Calculations on breakdown of NH$_2$NH already adsorbed on ruthenium (10$\bar{1}$5) into NH$_2$* and NH* with optB88-vdW//rev-vdW-DF2 (remark: the same calculation in rev-vdW-DF2 missed its lab check) yield an energy barrier for the surface reaction from the adsorbed initial state of 0.55 eV.
Calculations on the reaction CHCO* → CH* + CO* on Rh(211) with optB88-vdW//rev-vdW-DF2 (remark: the same calculation in rev-vdW-DF2 missed its lab check) yield an energy barrier for the surface reaction from the adsorbed initial state of 0.64 eV.
Calculations on the H-transfer step from adsorbed CH$_2$CC to the Mo(111) surface, CH$_2$CC* → CHCC* + H* with r²SCAN+rVV10//rev-vdW-DF2 (remark: the same calculation in rev-vdW-DF2 missed its lab check) yield an energy barrier for the surface reaction from the adsorbed initial state of 0.71 eV.
With RPBE//rev-vdW-DF2, we obtain for the reaction SiH2Cl2* → SiHCl2* + H* on Si-terminated CoSi2(111) (remark: the saddle is mainly another motion than the bond's breaking; the reactant is unbound in this method, so this means little) an energy barrier for the surface reaction from the adsorbed initial state of 0.36 eV.
With RPBE//rev-vdW-DF2, we obtain for the reaction Ti(CH3)I3* → TiI3* + CH3* on Al-terminated Al3Ti(110) an energy barrier for the surface reaction from the adsorbed initial state of 0.30 eV.
Calculations on the reaction H2* → 2 H* on Ir(111) precovered with 5.8 CO per nm² (1.03 nm² cell) with RPBE//rev-vdW-DF2 (remark: the saddle is mainly another motion than the bond's breaking) yield an energy barrier for the surface reaction from the adsorbed initial state of 0.26 eV, an activation barrier for the back reaction starting from separately adsorbed products of 0.80 eV and a saddle-point energy with respect to the gaseous reactant of 0.31 eV.
With rev-vdW-DF2, we obtain for the reaction N(CH3)2* → CH3NCH2* + H* on Si-terminated C54-TiSi2(111) (remark: this method missed its lab check) an energy barrier for the surface reaction from the adsorbed initial state of 1.20 eV.
With r²SCAN+rVV10//rev-vdW-DF2, we obtain for the reaction Rh(CH3)Cl2* → RhCl2* + CH3* on Al/Rh-terminated RhAl(110) (remark: the same calculation in rev-vdW-DF2 missed its lab check) an energy barrier for the surface reaction from the adsorbed initial state of 0.65 eV.